Computed values

LDA run on monoclinic Cu2Sn2As3Sb (No. 5) finished: computed Eg = 0.00 eV
HSE run on tetragonal Nb2IrPt5 (No. 139), -2% uniaxial strain along [100] finished: computed Eg = 0.00 eV
LAK run on tetragonal Zr2PdNi3In2 (No. 115) finished: computed Eg = 0.00 eV
r²SCAN run on hexagonal CsNdS2 (No. 194), at 1 GPa finished: computed Eg = 1.38 eV
DD-RSH-CAM run on tetragonal AlAsS4 (No. 82) finished: computed Eg = 3.49 eV
HISS+SOC run on tetragonal InGa4Sb5 (No. 82) finished: computed Eg = 0.68 eV
HSE run on CaZnAgSi2 (I-4m2) finished: computed Eg = 0.00 eV
PBEsol+DMFT run on Ti2VSi3 (Amm2), at 12 GPa finished: computed Eg = 0.00 eV
HSE run on triclinic Cd2SnPbPAs3 (No. 1) finished: computed Eg = 0.00 eV
SOGGA run on monoclinic Hg2Zn2STe3 (No. 6), at 2 GPa finished: computed Eg = 0.00 eV
HISS run on ZrAgAl (I4mm) finished: computed Eg = 0.00 eV
GGA-PBEsol run on trigonal Zr3GeSn2 (No. 156) finished: computed Eg = 0.00 eV
HSE run on cubic ZrNiCuAl (No. 216), +1.5% biaxial strain in the (001) plane, other dimensions held finished: computed Eg = 0.00 eV
HSE06+D3(BJ) run on triclinic I2Br (No. 1) finished: computed Eg = 2.34 eV
HSE run on Y4RuCo (I422), on the lattice of Sc4RuCo finished: computed Eg = 0.00 eV
HSE run on triclinic SnGe7Si4 (No. 1) finished: computed Eg = 0.88 eV
HSE run on chalcopyrite AgAlTe2 finished: computed Eg = 2.07 eV; vs experiment: band gap = 2.27 eV (chalcopyrite, direct)
HISS run on rhombohedral Hf2NbCN (No. 160) finished: computed Eg = 0.00 eV
LDA run on Mg2PdIn (P4/mmm) finished: computed Eg = 0.00 eV
HSE run on cubic Ca2PdRh (No. 225), on the lattice of Ca2PdAu finished: computed Eg = 0.00 eV
evGW0@r2SCAN run on BaBO3 (P1), at 4.5 GPa finished: computed Eg = 5.78 eV
HSE12 run on hexagonal LuAuSi (No. 194), on the lattice of LaAuSi finished: computed Eg = 0.00 eV
TASK run on In2GaAlSb4 (I-4) finished: computed Eg = 0.97 eV
r2SCAN+D3(BJ) run on tetragonal In4PAsSb2 (No. 82) finished: computed Eg = 0.20 eV